Calculated properties

r2SCAN+rVV10 run on tetragonal Fe2B (001) grown on tetragonal AgYTe2 (001) finished: shortest distance across = 2.50 Å, interface dipole = 1.34 eV
r2SCAN+rVV10 run on tetragonal Ti5Si4 (001) grown on tetragonal W5Si3 (100) finished: work of separation = 3.55 J/m², shortest distance across = 2.38 Å, contact potential = -0.73 eV
r2SCAN+rVV10 run on TiN (001) coating on Ta-terminated tungsten carbide-structured TaN (10−12) finished: work of separation = 2.43 J/m², work of adhesion (at most twice the metal's surface energy) = 2.43 J/m², contact angle = 69 degrees, spacing = 2.16 Å
r2SCAN with HSE06 band edges run on AlSb (001)/HfRh3 interface (remark: this method failed its lab check) finished: electron barrier = 1.04 eV, hole barrier = 0.53 eV
r2SCAN+rVV10 run on CuZn (110) coating on LiYF4 (112) finished: spacing = 2.22 Å
a dielectric-dependent hybrid + SOC run on SrTiO3/BaTiO3 heterostructure grown on BaTiO3(001) finished: hole barrier from the first layer into the second = -0.016 eV, computed first layer's gap = 3.366 eV, computed second layer's gap = 3.187 eV [observed: the interface of SrTiO3 with BaTiO3: valence band offset = 0 eV (in size)]
r2SCAN+rVV10 run on tetragonal GeO2 (100) grown on orthorhombic MgB7 (011) finished: work of separation = 2.00 J/m², shortest distance across = 1.49 Å, interface dipole = 0.49 eV
r2SCAN with HSE06 band edges run on NbC on GaP(001) (remark: this method failed a lab check: a barrier's change between two contacts on one III–V crystal; this method failed a lab check: a barrier's change between two nitrides or other such compounds on Si or Ge) finished: electron barrier = 1.05 eV, hole barrier = 1.18 eV
r2SCAN+rVV10 run on cubic SrS (100) grown on cubic InP (100) finished: work of separation = 0.77 J/m², shortest distance across = 2.69 Å, interface dipole = -1.38 eV
r2SCAN+rVV10 run on Au (001) coating on Co-terminated CoSi (111) finished: work of separation = 2.62 J/m², work of adhesion (at most twice the metal's surface energy) = 2.62 J/m², spacing = 1.45 Å
r2SCAN+rVV10 with HSE06 band edges run on SnS2 monolayer/Pt3Sn (111) (remark: this method failed a lab check: a barrier's change between two contacts, against spectra) finished: electron barrier = 0.20 eV, hole barrier = 2.263 eV
r2SCAN run on largely disordered AlBe on amorphous ZrO2 with 7 O/nm² between them (remark: a learned potential made the glass) finished: work function of the parted electrode = 4.115 eV
r2SCAN with HSE06 band edges run on β-Ga2O3 (100)/TiSb2 interface (remark: this method failed its lab check) finished: electron barrier = 0.13 eV, hole barrier = 4.06 eV
r2SCAN+rVV10 run on Pt (001) coating on PbWO4 (101) finished: spacing = 2.14 Å
r2SCAN+rVV10 with HSE06 band edges run on CoAl(110) on Si2N2O(110) (sinoite structure) finished: electron barrier = 4.15 eV
r2SCAN+rVV10 run on Sn (100) coating on Ti-terminated CaTiO3 (010) finished: spacing = 2.43 Å
r2SCAN+rVV10 run on Ce (001) coating on CaF2 (111) (remark: this method failed a lab check: a work of adhesion's change between two substrates) finished: work of separation = 0.62 J/m², work of adhesion (at most twice the metal's surface energy) = 0.62 J/m², contact angle = 125 degrees
HSE06 + SOC run on Al0.6875In0.3125P/GaAs heterostructure grown on GaAs(110) finished: electron barrier from the first layer into the second = -0.051 eV, hole barrier from the first layer into the second = -0.816 eV, computed first layer's gap = 2.172 eV, computed second layer's gap = 1.304 eV
r2SCAN+rVV10 run on tetragonal YPO4 (100) grown on orthorhombic SrZnO2 (001) finished: work of separation = 1.94 J/m², shortest distance across = 2.33 Å, interface dipole = 2.25 eV
r2SCAN+rVV10 run on Pnma SrNbO3(100) on P-4m2 Si3Ge(112) [diamond structure (110)] finished: shortest distance across = 2.54 Å, interface dipole = -1.26 eV
r2SCAN run on Si (001)/Nb5Si3 interface, with In segregated at the interface finished: interface energy = 1.54 J/m²
r2SCAN+rVV10 run on hexagonal TaSi2 (10-10) grown on monoclinic HfSe3 (001) (remark: this method failed a lab check: work of separation) finished: work of separation = 1.70 J/m²
r2SCAN+rVV10 run on MoSSe monolayer (Se side down)/Ti (11-20) (remark: the sheet didn't stay whole) finished: unrelaxed work of separation = 3.778 J/m², spacing = 2.062 Å, work function of the contact = 3.327 eV, change of vacuum level on adding the sheet = 2.010 eV
a dielectric-dependent hybrid + SOC run on KNbO3/Sr0.5Ba0.5TiO3 heterostructure grown on KNbO3(001) finished: hole barrier from the first layer into the second = -0.152 eV, computed first layer's gap = 2.889 eV, computed second layer's gap = 3.214 eV